DFT results

At the r2SCAN level, Pt2Ni2H in #166 shows an enthalpy of formation of -0.03 eV atom⁻¹.
At the r2SCAN level, Mn2AuTe6 in Pbca shows an enthalpy of formation of -0.25 eV atom⁻¹.
At the r2SCAN+rVV10 level, Sn2BaTe2 in #164 shows an enthalpy of formation of -0.80 eV atom⁻¹.
According to r2SCAN, Mn6Sr5NaO18 in #173 has an enthalpy of formation of -2.46 eV atom⁻¹.
According to r2SCAN+rVV10, MgGeAs2 (magnesium germanium arsenide) in #122 has an enthalpy of formation of -0.34 eV atom⁻¹.
According to r2SCAN+rVV10, BiFeS3 in Pcca has an enthalpy of formation of -0.38 eV atom⁻¹.
At the HSE06 level, ThCo2La2BaO8 in #123 shows an enthalpy of formation of -2.88 eV atom⁻¹.
At the r2SCAN level, MgHfO3 in P63cm shows an enthalpy of formation of -3.49 eV atom⁻¹.
At the r2SCAN level, Ti5Te4 in #87 shows an enthalpy of formation of -0.79 eV atom⁻¹.
According to HSE06, SnGa2MgN4 in #7 has an enthalpy of formation of -0.45 eV atom⁻¹.
According to r2SCAN+rVV10, Na4B3H12Br in #111 has an enthalpy of formation of -0.53 eV atom⁻¹.
At the r2SCAN+rVV10 level, Hg2SnGeAs4 in I-4 shows an enthalpy of formation of -0.01 eV atom⁻¹.
At the r2SCAN level, Pt2MnCr in #123 shows an enthalpy of formation of -0.64 eV atom⁻¹.
According to r2SCAN, Mg23Sc8La in #123 has an enthalpy of formation of -0.03 eV atom⁻¹.
At the r2SCAN level, Cd3Cu2Ge2S8 in #81 shows an enthalpy of formation of -0.52 eV atom⁻¹.
At the r2SCAN+rVV10 level, Be2Cd2TeSe3 in #5 shows an enthalpy of formation of -0.71 eV atom⁻¹.
At the r2SCANh level, Cu11MnSiO16P3 in #1 shows an enthalpy of formation of -1.43 eV atom⁻¹.
At the r2SCAN level, ThSc8N9 in #164 shows an enthalpy of formation of -2.07 eV atom⁻¹.
At the r2SCAN level, W2SiB2 in Pmmn shows an enthalpy of formation of -0.21 eV atom⁻¹.
According to r2SCAN, ZrIr in Pmma has an enthalpy of formation of -0.96 eV atom⁻¹.
According to HSE06, Ga2ZnSiP4 in #121 has an enthalpy of formation of -0.45 eV atom⁻¹.
According to rev-vdW-DF2, Bi2OS2 in #129 has an enthalpy of formation of -0.75 eV atom⁻¹.
According to r2SCAN+rVV10, orthorhombic cesium lead chloride in #62 has an enthalpy of formation of -1.83 eV atom⁻¹.
According to HSE06+D3, TlIn2O3(OH)3 in Pnma has an enthalpy of formation of -1.27 eV atom⁻¹.
According to r2SCAN, Na2Ta5N8 in P2/m has an enthalpy of formation of -1.15 eV atom⁻¹.
At the r2SCAN level, Li4Sc3Zr7Co8Cu3Sn6Sb4 in Cm shows an enthalpy of formation of -0.53 eV atom⁻¹.
At the r2SCAN level, AlHg2KO4 in #13 shows an enthalpy of formation of -1.53 eV atom⁻¹.
At the r2SCAN+rVV10 level, Be2CaAs2 in #164 shows an enthalpy of formation of -0.77 eV atom⁻¹.
According to HSE06, La2CoMnO6 (lanthanum cobalt manganite) in #14 has an enthalpy of formation of -2.69 eV atom⁻¹.
At the r2SCAN level, PtCo3Fe4 in #166 shows an enthalpy of formation of -0.19 eV atom⁻¹.
According to r2SCAN, Y2Te3 in R-3m has an enthalpy of formation of -1.62 eV atom⁻¹.
At the r2SCAN level, Cu3Hg4Ga in P4/mmm shows an enthalpy of formation of 0.15 eV atom⁻¹.